First-principles data

| Crystal | Space group | Functional | Offset of the smallest direct gap above the band gap from the HSE06 hybrid functional with spin-orbit interaction [eV] |
|---|---|---|---|
| TlCsCl2 | Fm-3m, #225 | HSE06 with spin-orbit coupling | 0.31 |
| MoNaCsO4 | Cc, #9 | HSE06 with spin-orbit coupling | 0.05 |